Simulation summary

r²SCAN run on Ba8MgIn2 (Immm) finished: average Mg spin magnetic moment within the atomic sphere = 0.13 Bohr magnetons, average In spin magnetic moment within the atomic sphere = 0.13 Bohr magnetons
r2SCAN+rVV10 run on Rb2Pt(OH)6 (P-3) finished: average Rb Bader charge = 0.89 e, average Pt Bader charge = 1.63 e, average O Bader charge = -1.14 e, average H Bader charge = 0.57 e
r²SCAN run on TiZn (Pmma) finished: elastic constant C11 = 225 GPa, elastic constant C12 = 64.5 GPa, elastic constant C13 = 56.5 GPa, elastic constant C22 = 170 GPa, elastic constant C23 = 102 GPa, elastic constant C33 = 178 GPa
r²SCAN run on Cd₂Ca (Imma) finished: hyperbolic bandwidth = 0.00 eV, average interband ε₂ between 800 and 2500 nm = 32
r²SCAN run on In₄Sr₇Ba₃ (C2/m) (remark: metallic, and in good metals electrons carry most of the heat) finished: bulk-to-shear modulus ratio = 2.03, v_l = 2.60 km/s, transverse sound velocity = 1.42 km/s, mean sound velocity v_m = 1.58 km/s, θ_Debye = 133 K, lower limit of lattice thermal conductivity = 0.24 W/mK
r2SCAN+rVV10 run on Sn₂OF₂ (P2₁/m) finished: first-neighbor distance r(Sn–F) = 2.03 Å, first-neighbor distance r(Sn–O) = 2.12 Å
r²SCAN run on Cr₂Ti₄C₃As₃ (C2/c) finished: titanium 3d density of states at the Fermi energy per eV per titanium atom = 0.87, chromium 3d density of states at the Fermi energy per eV per chromium atom = 0.91, carbon 2p density of states at the Fermi energy per eV per carbon atom = 0.060, arsenic 4s density of states at the Fermi energy per eV per arsenic atom = 0.007, arsenic 4p density of states at the Fermi energy per eV per arsenic atom = 0.14
r2SCAN+rVV10 run on Pt₃IrLa₈Te₄ (R3̄m) finished: Re ε_r at 633 nm wavelength = 4.8, imaginary part of the relative permittivity at 633 nm = 3.7
r²SCAN run on PtSrGeO₅ (C2/c) finished: first-neighbor distance r(Ge–O) = 1.76 Å, first-neighbor distance r(Pt–O) = 1.98 Å, first-neighbor distance r(Sr–O) = 2.36 Å
r²SCAN run on CrV₃Ta₂ (R3̄m) finished: interband ε_2 at 0.5 eV = 52, interband ε_2 at 0.75 eV = 40, interband ε_2 at 1 eV = 36, interband ε_2 at 1.25 eV = 38, interband ε_2 at 1.5 eV = 39, interband ε_2 at 2 eV = 41
r²SCAN run on Ru₃Nb₂Sc (P4/mmm) finished: electronic DOS at the Fermi energy = 0.56 per eV per atom
r2SCAN+rVV10 run on Pb2ZnCl6 (C2/c) finished: V_zz(Pb) = 10.3 ×10²¹ V/m², (V_xx − V_yy)/V_zz at the Pb site = 0.92, V_zz(Zn) = -5.40 ×10²¹ V/m², (V_xx − V_yy)/V_zz at the Zn site = 0.55, abs(C_Q) for Zn = 15.9 MHz, highest zero-field quadrupole resonance frequency of the Zn nuclei = 4.54 MHz
r²SCAN run on DyNaS₂ (R3̄m) finished: conduction-band effective mass = 0.54 m_0
r2SCAN+U run on MnCa₂SbO₆ (P2₁/m) finished: hole effective mass along c = 1.6 m_0, hole mass along the b-axis = 6.1 m_0, hole effective mass perpendicular to the bc plane = 37 m_0
HSE06 run on CrCa₄N₄ (Pnma) finished: theoretical minimum direct energy gap = 2.43 eV, theoretical E_gap with SO coupling = 2.41 eV
r²SCAN run on AuLi₂As (Cmcm) finished: Fermi-level density of states g(E_F) in the presence of SOC = 0.03 per eV per atom
r²SCAN run on Rh₂MgLa (P4/mmm) finished: electronic DOS at the Fermi energy = 0.31 per eV per atom
r²SCAN run on GaVSc₂C (P4/mmm) finished: magnetic moment = 0.4 μB/atom
r2SCAN+rVV10 run on TlNaCsSb (R3m) finished: energy above the convex hull = 38 meV/atom, atomization energy per atom = 2.19 eV/atom, volumetric mass density = 5.09 g/cm3, ΔE_f with SOC = -0.428 eV/atom
r²SCAN run on RuLu (Pm3̄m) finished: unscreened Drude plasma frequency ħω_p = 7.31 eV, ħω of the lowest plasmon = 12.01 eV, percentage of solar radiation absorbed by an opaque slab = 39 %, VLT (10 nm film) = 40 %, average interband ε₂ between 800 and 2500 nm = 6.8
r²SCAN run on ZnIr₂Zr (P4/mmm) finished: first-neighbor distance r(Ir–Zn) = 2.69 Å, first-neighbor distance r(Zr–Ir) = 2.78 Å
r²SCAN run on TiNbVW (F-43m) finished: E_form = 0.0 eV/atom
r²SCAN run on ZnCo₂CrN (P4/mmm) finished: interband ε_2 at 0.5 eV = 34, interband ε_2 at 0.75 eV = 40, interband ε_2 at 1 eV = 29, interband ε_2 at 1.25 eV = 24, interband ε_2 at 1.5 eV = 26, interband ε_2 at 2 eV = 17
r2SCAN+rVV10 run on PuRb₂Se₃ (C2/m) finished: opposite-spin valence band edge below the VBM = 0.37 eV, opposite-spin conduction band edge above the CBM = 1.49 eV
r²SCAN run on Ni₂BaN₄ (Cmmm) finished: plasma energy ħω_p = 4.07 eV, r.m.s. Fermi speed = 6.99 ×10⁵ m/s, resistivity–mean free path product (ρλ) = 21.1 ×10⁻¹⁶ Ω m², plasma frequency along the direction where it is lowest = 1.17 eV, max. plasma freq. = 6.80 eV, resistivity–mean free path product along the best axis = 7.60 ×10⁻¹⁶ Ω m²
HSE06 run on ReLi₂H₉ (Cm) finished: theoretical bandgap = 5.8 eV
r²SCAN run on GaV₃Ta₂ (R3̄m) finished: hyperbolic bandwidth = 0.00 eV, average interband ε₂ between 800 and 2500 nm = 53
r²SCAN run on GdBaO₃ (R3̄c) finished: log-log slope of magnetic moment versus volume = 0.24, bulk modulus B = 103 GPa
r²SCAN run on β-HgB₄O₇ finished: energy separation ΔE to the next valence band = 0.00 eV
r2SCAN+U run on URbF₅ (P2₁/c) finished: number of electrons in occupied 4p states per Rb atom = 6.0, rubidium 4p band centre (filled states only, valence band top at zero) = -9.79 eV, number of electrons in occupied 6d states per U atom = 1.1, uranium 6d band centre (filled states only, valence band top at zero) = -5.70 eV, number of electrons in occupied 5f states per U atom = 2.6, uranium 5f band centre (filled states only, valence band top at zero) = -1.11 eV
r2SCAN+rVV10 shifted to the HSE06 gap run on C₁₀H₁₅ClCuN₂O₂S (P1̄) finished: refractive index n (λ → ∞) = 1.73, high-frequency dielectric constant = 2.99, n at 589 nm = 1.76, long-wavelength refractive-index anisotropy = 0.274, birefringence Δn at 589 nm = 0.304, Abbe number (ν_d) = 31
r²SCAN run on Zn₃Sc₂Ca (P4/mmm) finished: bulk modulus = 63 GPa